compound & space group & method & volume [Å³ per atom] \\
\hline
rhombohedral InGa3Te2Se2 & R3m & rVV10 & 30 \\